{"compound": "As1 Cl1 Sr2", "space_group": "R-3m", "system": "(11-20) surface, 6.7 Å slab", "method": "HSE", "surface energy [J/m2]": 0.74}